| compound | system | method | remark | segregation energy ΔE_seg from a bulk Ag substitutional site (negative if bound) [eV] |
|---|---|---|---|---|
| sulfur at the Σ5 (310)[001] symmetric tilt grain boundary in fcc silver | one Ag atom replaced by solute per 1.07 nm² of GB, 2.4 Å from the boundary plane | r2SCAN meta-GGA | this method missed its lab check | -0.15 |